Computed values

Mg2SbAs3 (Cmc21); HSE06; calculated VBM–CBM gap: 1.1 eV
tetragonal Zr2TiNbN4 (P4mm), C(N) (next to 4 Nb, 1 Ti and 1 Zr), on 1 of 16 sublattice sites; HSE06 (remark: doubtful); ΔE_sub: 0.7 eV